Calculated properties

At the r2SCAN+rVV10 level, orthorhombic cesium silver zirconium telluride Cs<sub>2</sub>Ag<sub>2</sub>ZrTe<sub>4</sub> (C222) shows a heat of formation of -0.9 eV per atom.
At the r²SCAN level, monoclinic calcium lanthanum nitride CaLaN<sub>4</sub> (C2) (remark: metallic, and in good metals electrons carry most of the heat) shows a κ<sub>el</sub> at 300 K from the Wiedemann–Franz relation of 31 W/mK, a bulk modulus divided by modulus of rigidity of 2.36, a longitudinal wave speed c<sub>L</sub> of 5.29 km/s, a v<sub>t</sub> of 2.75 km/s, a mean sound velocity v<sub>m</sub> of 3.08 km/s, a θ<sub>D</sub> of 381 K and a minimum lattice contribution to the thermal conductivity of 1.0 W/mK.
According to r²SCAN, HfTiMoNi (P4mm) has a Ti–Mo nearest-neighbor distance of 2.68 Å, a Ti–Ni nearest-neighbor distance of 2.72 Å and a Hf–Ni nearest-neighbor distance of 2.74 Å.
At the r²SCAN level, Ag5Sb4 (I4/mmm) shows a total DOS at the Fermi energy calculated with SOC of 0.31 per eV per atom.
At the r2SCAN shifted to the HSE06 gap level, TlLa2NpO8 (P2/m) shows a long-wavelength refractive index of 2.27, an electronic contribution to the dielectric constant of 5.15, a n at 589 nm of 2.40, a long-wavelength refractive-index anisotropy of 0.230, a Δn at 589 nm of 0.225 and a V-number of 11.
According to r²SCAN, monoclinic Sc<sub>8</sub>RuAg<sub>2</sub> intermetallic (C2/m) has a ρ × λ (worst axis) of 129 ×10⁻¹⁶ Ω m².
At the r2SCAN+rVV10 level, orthorhombic barium platinum bismuth antimonide BaPtBiSb (Cmcm) shows a total DOS at the Fermi energy calculated with SOC of 0.31 per eV per atom.
According to r²SCAN, tetragonal Fe<sub>3</sub>Pd<sub>5</sub> intermetallic (P4/mmm) has a bulk modulus B of 178 GPa.
At the r²SCAN level, tetragonal V<sub>2</sub>RuRh<sub>9</sub> intermetallic (P4/mmm) shows a Ru quadrupolar coupling constant C<sub>Q</sub> (absolute value) of 10.9 MHz and a position of the highest-frequency peak in the ruthenium NQR spectrum of 3.27 MHz.
According to r²SCAN, cubic YMnFe<sub>4</sub> intermetallic (F-43m) has a reflectance at 450 nm of 56 %, a reflectance at 550 nm of 59 %, a reflectance at 633 nm of 60 % and a reflectance at 650 nm of 60 %.
According to r²SCAN, monoclinic Ca<sub>3</sub>Si<sub>2</sub>P<sub>4</sub> (P2<sub>1</sub>/c) has an electron effective mass of 0.56 mₑ.
At the r²SCAN level, monoclinic yttrium platinum germanide Y<sub>3</sub>Pt<sub>2</sub>Ge<sub>4</sub> (C2/m) shows a color coordinate L* of 73, an a* of 2, a CIELAB b* of 6 and a C* value in CIELAB color space of 7.
At the HSE level, GdMo5O8 (P21/c) shows a calculated band-gap energy of 1.5 eV.
According to r²SCAN, hexagonal MnCu<sub>4</sub>In intermetallic (P6<sub>3</sub>mc) has a second-order elastic constant C<sub>11</sub> of 191 GPa, a second-order elastic constant C<sub>12</sub> of 95.5 GPa, a second-order elastic constant C<sub>13</sub> of 87.1 GPa, a second-order elastic constant C<sub>33</sub> of 220 GPa and a second-order elastic constant C<sub>44</sub> of 39.1 GPa.
According to GW (G0W0@r2SCAN), hexagonal Ba<sub>3</sub>(BO<sub>3</sub>)As (P6<sub>3</sub>/mmc) has a calculated E<sub>g</sub> (direct) of 3.03 eV, a quasiparticle residue at the top of the valence band of 0.77, a spectral weight of the quasiparticle peak at the CBM of 0.81, a calculated E<sub>g</sub>^SOC of 2.96 eV and a calculated direct gap E<sub>g</sub>,dir with spin-orbit coupling included of 3.02 eV.
At the r²SCAN level, monoclinic BaLaSb<sub>2</sub>S<sub>6</sub> (P2<sub>1</sub>/c) shows a non-SOC r2SCAN band gap of 1.34 eV.